Simulation summary

Within LAK on r²SCAN geometries, P-doped β-Ga2O3 (C2/m, 4.17% of Ga sites substituted, 1.6×10²¹ cm⁻³) (periodic array of neutral dopants, site beside 4 O, at the undoped r2SCAN lattice, site symmetry m, no spin-orbit coupling) (remark: not checked against measurements; another form is close in energy, and other methods may prefer it) is found to have a shift of the valence band edge on doping (aligned at the host's cores) of 0.008 eV, a spectral weight kept by the valence band edge of 80 % and a share of the valence band edge on P of 0.1 %.
Within r²SCAN on r²SCAN+rVV10 geometries, γ-InSe (R3m) with Cd on 6.25% of the In sites (1.1×10²¹ cm⁻³) (bulk layered crystal, periodic array of neutral dopants, site beside 3 Se and 1 In (in its layer's lower half, along z), at the undoped r2SCAN+rVV10 lattice, site symmetry 3m, no spin-orbit coupling) (remark: not checked against measurements; another form is close in energy, and other methods may prefer it) is found to have a shift of the valence band edge on doping (aligned at the host's cores) of 0.157 eV, a spectral weight kept by the valence band edge of 95 %, a share of the valence band edge on Cd of 2.6 %, a spin splitting of the valence band edge (minority minus majority) of 0.054 eV, a shift of the conduction band edge on doping (aligned at the host's cores) of 0.094 eV and a spectral weight kept by the conduction band edge of 95 %.
InSb (F-43m) with Ge replacing 6.25% of the Sb atoms (9.0×10²⁰ cm⁻³) (periodic array of neutral dopants, at the undoped r2SCAN+rVV10 lattice, no spin-orbit coupling) was studied in TASK on r²SCAN geometries (remark: not checked against measurements), where its shift of the valence band edge on doping (aligned at the host's cores) equals 0.104 eV, its spectral weight kept by the valence band edge equals 99 %, its share of the valence band edge on Ge equals 4.8 %, its shift of the conduction band edge on doping (aligned at the host's cores) equals 0.044 eV, its spectral weight kept by the conduction band edge equals 100 % and its share of the conduction band edge on Ge equals 3.6 %.
AlP (F-43m) with Sn replacing 3.12% of the Al atoms (7.6×10²⁰ cm⁻³) (periodic array of neutral dopants, at the undoped r2SCAN lattice, no spin-orbit coupling) was studied in TASK on r²SCAN geometries (remark: not checked against measurements), where its shift of the valence band edge on doping (aligned at the host's cores) equals -0.038 eV, its spectral weight kept by the valence band edge equals 99 %, its share of the valence band edge on Sn equals 0.8 %, its shift of the conduction band edge on doping (aligned at the host's cores) equals -0.084 eV, its spectral weight kept by the conduction band edge equals 99 % and its share of the conduction band edge on Sn equals 5.1 %.
BAs (F-43m) with Be on 6.25% of the B sites (2.3×10²¹ cm⁻³) (periodic array of neutral dopants, at the undoped r2SCAN lattice, no spin-orbit coupling) was studied in TASK on r²SCAN geometries (remark: not checked against measurements), where its shift of the valence band edge on doping (aligned at the host's cores) equals 0.231 eV, its spectral weight kept by the valence band edge equals 95 %, its share of the valence band edge on Be equals 3.3 %, its shift of the conduction band edge on doping (aligned at the host's cores) equals 0.166 eV, its spectral weight kept by the conduction band edge equals 97 % and its share of the conduction band edge on Be equals 1.6 %.
Within DFT (r2SCAN), α-Ga2O3 (R-3c) with Ge on 1.56% of the Ga sites (6.5×10²⁰ cm⁻³) (periodic array of neutral dopants, at the undoped r2SCAN lattice, no spin-orbit coupling) (remark: not checked against measurements) is found to have a shift of the valence band edge on doping (aligned at the host's cores) of -0.019 eV, a spectral weight kept by the valence band edge of 98 %, a share of the valence band edge on Ge of 0.0 %, a shift of the conduction band edge on doping (aligned at the host's cores) of -0.075 eV, a spectral weight kept by the conduction band edge of 99 % and a share of the conduction band edge on Ge of 2.0 %.
P-3m1 HfS2 doped with 6.2×10^20 cm^-3 N on S sites (2.08% substitution) (bulk layered crystal, periodic array of neutral dopants, at the undoped r2SCAN+rVV10 lattice, no spin-orbit coupling) was studied in TASK on r²SCAN+rVV10 geometries (remark: not checked against measurements), where its shift of the valence band edge on doping (aligned at the host's cores) equals 0.011 eV, its spectral weight kept by the valence band edge equals 96 %, its share of the valence band edge on N equals 0.3 %, its shift of the conduction band edge on doping (aligned at the host's cores) equals 0.105 eV, its spectral weight kept by the conduction band edge equals 95 % and its share of the conduction band edge on N equals 0.3 %.
Within TASK on r²SCAN geometries, hexagonal GaN (P63mc) with Hf substituting for 6.25% of the Ga atoms (2.7×10²¹ cm⁻³) (periodic array of neutral dopants, at the undoped r2SCAN lattice, no spin-orbit coupling) (remark: not checked against measurements) is found to have a shift of the valence band edge on doping (aligned at the host's cores) of -0.126 eV, a spectral weight kept by the valence band edge of 82 %, a share of the valence band edge on Hf of 0.5 %, a shift of the conduction band edge on doping (aligned at the host's cores) of -0.119 eV, a spectral weight kept by the conduction band edge of 97 % and a share of the conduction band edge on Hf of 1.1 %.
Within r²SCAN on r²SCAN+rVV10 geometries, Sb-doped 2H-MoTe2 (P63/mmc) with 2.08% of Te sites substituted (5.4×10²⁰ cm⁻³) (bulk layered crystal, periodic array of neutral dopants, at the undoped r2SCAN+rVV10 lattice, no spin-orbit coupling) (remark: not checked against measurements) is found to have a shift of the valence band edge on doping (aligned at the host's cores) of 0.074 eV, a spectral weight kept by the valence band edge of 89 %, a share of the valence band edge on Sb of 5.3 %, a shift of the conduction band edge on doping (aligned at the host's cores) of 0.022 eV, a spectral weight kept by the conduction band edge of 99 % and a share of the conduction band edge on Sb of 0.4 %.
SiGe (F-43m) with Cd replacing 3.12% of the Ge atoms (7.3×10²⁰ cm⁻³) (ordered alloy, periodic array of neutral dopants, at the undoped r2SCAN lattice, no spin-orbit coupling) was studied in DFT (r2SCAN) (remark: not checked against measurements), where its shift of the valence band edge on doping (aligned at the host's cores) equals 0.347 eV, its spectral weight kept by the valence band edge equals 72 %, its share of the valence band edge on Cd equals 10 %, its shift of the conduction band edge on doping (aligned at the host's cores) equals 0.082 eV, its spectral weight kept by the conduction band edge equals 97 % and its share of the conduction band edge on Cd equals 1.0 %.
Within LAK on r²SCAN geometries, hexagonal InN (P63mc) with Ge substituting for 6.25% of the In atoms (2.0×10²¹ cm⁻³) (periodic array of neutral dopants, at the undoped r2SCAN lattice, no spin-orbit coupling) (remark: not checked against measurements) is found to have a shift of the valence band edge on doping (aligned at the host's cores) of -0.035 eV, a spectral weight kept by the valence band edge of 84 %, a share of the valence band edge on Ge of 0.2 %, a shift of the conduction band edge on doping (aligned at the host's cores) of -0.216 eV, a spectral weight kept by the conduction band edge of 95 % and a share of the conduction band edge on Ge of 4.4 %.
Pmc2₁ MgZnO2 with an Hf-for-Mg substitution level of 3.12% (6.6×10²⁰ cm⁻³) (ordered alloy, periodic array of neutral dopants, at the undoped r2SCAN lattice, no spin-orbit coupling) was studied in DFT (r2SCAN) (remark: not checked against measurements), where its shift of the valence band edge on doping (aligned at the host's cores) equals -0.013 eV, its spectral weight kept by the valence band edge equals 90 %, its share of the valence band edge on Hf equals 0.0 %, its shift of the conduction band edge on doping (aligned at the host's cores) equals -0.094 eV, its spectral weight kept by the conduction band edge equals 99 % and its share of the conduction band edge on Hf equals 1.3 %.